Computed values

When SrMgO2 [P4/nmm] is calculated with AM05, the mean electron effective mass is 0.56 electron masses.
When Sr2Ca4TeSe4S [C2] is calculated with mTASK (remark: doubtful), the mean electron effective mass is 0.41 electron masses.
We ran vdW-DF3-opt1 on AuAlS2 [Pccm] and found that its mean electron effective mass is 0.34 electron masses.
We ran GGA-PBEsol on Pb$_{3}$CaTe$_{4}$ [#65] (remark: doubtful) and found that its mean electron effective mass is 0.13 electron masses.
When Bi2SeO6 [Ccce] is calculated with r²SCAN, the mean electron effective mass is 0.49 electron masses.
We ran r²SCAN on Sr$_{2}$BiSbO$_{6}$ [#12] and found that its mean electron effective mass is 0.43 electron masses.
When Au2In2Te3Se [P1] is calculated with GGA-PBEsol, the mean electron effective mass is 0.44 electron masses.
We ran r²SCAN on YSc2InN4 [P4/mmm] and found that its mean electron effective mass is 0.13 electron masses.